According to DFT (r2SCAN), phosphorus incorporated on the sulfur sublattice (next to 3 W) in a sheet of TaW2SnS8 (1-in-32 replacement) has a substitution energy of 1.59 eV.
At the hybrid DFT (HSE06) level, cobalt incorporated on the iron sublattice (next to 3 Fe and 5 Si) in Fe11Si5 [No. 221] (1-in-22 replacement) (remark: doubtful: it includes the strain energy of another functional's geometry) shows a substitution energy of -1.00 eV.
According to DFT (r2SCAN), nickel incorporated on the iron sublattice in Mn3FeAl4 [No. 123] (1-in-4 replacement) (remark: doubtful: it includes the strain energy of another functional's geometry) has a substitution energy of -1.80 eV.
According to TM, molybdenum incorporated on the tantalum sublattice (site 5 of 7) in Ta7WC4 [No. 6] (1-in-14 replacement) (remark: doubtful: it includes the strain energy of another functional's geometry) has a substitution energy of 0.86 eV.